formula & case & theory & remark & O 1s BE shift vs. mean O BE of the defect-free film [eV] \\
\hline
reduced-density amorphous InGaZnO4 (ρ = 5.53 g cm⁻³) & O atom (neighbours Zn at 1.98 Å (which has 4 O), In at 2.06 Å (5 O), In at 2.07 Å (5 O), In at 2.48 Å (6 O); 2.63 Å from the defect) at an O vacancy holding one H (charge +1; as H on metal; the missing O was bonded to 3 In and 1 Ga; nearest metals Ga at 1.9 Å, In at 2.2 Å, In at 2.4 Å, In at 2.6 Å and Zn at 3.3 Å) & LAK ΔSCF on r2SCAN geometries & not checked against measurements; a learned potential made the glass; includes a lasting rearrangement of the glass; without the cell's charged background, about 0.2 eV higher per unit of positive charge & -0.06 \\